* melilite-type Ba2CuGe2O7(100), t_film = 12.7 Å: r2SCAN+rVV10 surface energy γ 1.65 J/m²
* BaSr2O3(100) (space group Immm), t_film = 5.5 Å: HSE06 surface energy γ 1.25 J/m²
* Ge2Si5C(010) (space group Cm), t_film = 9.2 Å: HSEsol (remark: doubtful: it includes the strain energy of another functional's geometry) surface energy γ 1.05 J/m²
* K2CdSbH (space group P21/m), (100) surface, 21.2 Å film: LDA surface energy γ 0.26 J/m²
* Ag2HgSiSe3Te(010) (space group Cm), t_film = 16.7 Å: vdW-DF2 (remark: doubtful: it includes the strain energy of another functional's geometry) surface energy γ 0.25 J/m²
* CoPdNi3(010) (space group Cm), t_film = 6.4 Å: PET-OMat-S (machine-learned potential) surface energy γ 2.09 J/m²
* Ti6Ru5Ir(001) (space group Immm), t_film = 6.5 Å: MS-PBEl (remark: doubtful: it includes the strain energy of another functional's geometry) surface energy γ 2.77 J/m²
* LiYCu2P2(10-10) (space group P-3m1), t_film = 10.2 Å: HISS (remark: doubtful: it includes the strain energy of another functional's geometry) surface energy γ 1.57 J/m²